compound, symmetry, system, theory, remark, result
gaseous SiFBrI, -, name: bromofluoroiodosilyl radical, binary-encounter-Bethe (BEB) theory on Hartree-Fock orbitals with an ωB97M-V threshold, not checked against measurements, total electron-impact ionization cross section at 10 eV 0.162 Å²; total electron-impact ionization cross section at 12 eV 0.780 Å²; total electron-impact ionization cross section at 15 eV 2.72 Å²; total electron-impact ionization cross section at 20 eV 5.67 Å²; total electron-impact ionization cross section at 30 eV 9.38 Å²; total electron-impact ionization cross section at 50 eV 11.9 Å²
Hf(NMe2)4/Ru(0001), -, "coverage 0.99 per nm², intact", RPA@PBEsol//r²SCAN+rVV10, not checked against measurements, adsorption energy (negative if bound) -3.07 eV
an isolated pair of neutral Ir and Au atoms, -, "lowest electronic state found, spin-unrestricted", scalar-relativistic r²SCAN, -, net number of unpaired spins (1.2 Å apart) 2; net number of unpaired spins (1.3 Å apart) 2; net number of unpaired spins (1.4 Å apart) 2; net number of unpaired spins (1.5 Å apart) 2; net number of unpaired spins (1.6 Å apart) 2; net number of unpaired spins (1.8 Å apart) 2
(0001) surface of β-Si3N4 with 6.0 OH and 6.0 NH groups per square nanometre, -, "reaction O-H* + hexyne → O-(hexyne·H)* (hexyne = 3-hexyne), 1.50 nm² cell", r²SCAN+rVV10, this method missed its lab check on barriers; the slab has a lower form, activation barrier (from the adsorbed state) 1.84 eV; transition-state energy (relative to the separated reactants) 1.19 eV
amorphous Ga2O3, -, "Ga atom (bonded to 5 O; 3.34 Å from the defect) at an O vacancy (charge +2; the missing O was bonded to 4 Ga; nearest metals Ga at 2.1 Å, Ga at 2.2 Å, Ga at 2.3 Å, Ga at 2.4 Å and Ga at 3.3 Å)", LAK on r²SCAN geometries, such values missed their lab check; a learned potential made the glass, quadrupole coupling C_Q of ⁷¹Ga -18.6 MHz
IrIn3, No. 62, "r2SCAN structure, axes c < a < b", r2SCAN meta-GGA, -, "product ρλ of resistivity and mean free path (constant mean free path, along a) 22.8 ×10⁻¹⁶ Ω m²; product ρλ of resistivity and mean free path (constant mean free path, along b) 20.7 ×10⁻¹⁶ Ω m²; product ρλ of resistivity and mean free path (constant mean free path, along c) 21.2 ×10⁻¹⁶ Ω m²; product ρλ of resistivity and mean free path (constant mean free path, from the conductivity's mean over directions) 21.5 ×10⁻¹⁶ Ω m²"
clean (001) surface of silicon with 2×1 periodicity, -, "reaction SiH3Cl(g) → SiH2Cl* + H* (dissociative adsorption) at neighbouring atoms of two dimers in one row (bare Ge and bare Ge), 2.36 nm² cell", r²SCAN+rVV10, "a state with two lone dangling bonds may have a lower, spin-polarized form", zero-point correction to the reaction energy (from the separated reactants to the product) 0.03 eV
reaction SiCl3(g) + e⁻ → SiCl2⁻(g) + Cl(g), -, -, B2GP-PLYP-D3(BJ)//ωB97X-D3(BJ), not checked against measurements, thermochemical threshold energy at 0 K 1.67 eV